Calculated properties

ZnCo2V (P4/mmm) (shear strain of +3% between the [110] and [001] directions) was studied in GGA-PBEsol, where its average DOS within approximately ±0.2 eV of the Fermi level equals 1.216 states/eV per atom, its average Fermi velocity equals 1.627 10⁵ m/s, its strain energy Es equals 2.791 meV atom⁻¹ and its shear stress τ equals 2.684 GPa.
Within GGA-PBEsol, hcp hafnium (P63/mmc) ((10-10)-plane biaxial strain: -0.5%) is found to have an electron-phonon resistivity at 300 K of 29.5 micro-ohm cm. As measured, unstrained Hf (hcp, P63/mmc) has a resistivity of 29.6 μΩ cm.